With SevenNet-l3i5 (machine-learned potential), we obtain for tetragonal Rb4TaNb3N8 (#81) a volume of 20.4 Å³/atom. Calculations on triclinic C2H6N10S2 (#2) (external pressure of 6 GPa) with r2SCAN+D3(BJ) (remark: without LO-TO splitting) yield a highest zone-center phonon frequency of 3189 cm-1. Calculations on orthorhombic In2AlSb3 (#44) with PBEsol yield a volume of 32.7 Å³/atom. With PET-OMat-S (machine-learned potential), we obtain for monoclinic Sr2Pt6Sn (#12) a bulk modulus of 118 GPa.